DFT results

[transition-state theory on r²SCAN+rVV10] dehydrated a-SiO2 (1.4 free OH nm⁻², strained and exposed Si), SiHCl3 adsorbed, 1.45 nm² cell (remark: not checked against measurements; one patch of a glass that a learned potential made; the slab has a lower form): activation energy for molecular desorption from the Arrhenius equation at 250 °C = 0.46 eV, log10 of the prefactor of molecular desorption in s⁻¹ at 250 °C = 16.0, 150 °C rate constant for desorption as the intact molecule, as log10(k/s⁻¹) = 10.5, 250 °C rate constant for desorption as the intact molecule, as log10(k/s⁻¹) = 11.6, 350 °C rate constant for desorption as the intact molecule, as log10(k/s⁻¹) = 12.3, 450 °C rate constant for desorption as the intact molecule, as log10(k/s⁻¹) = 12.8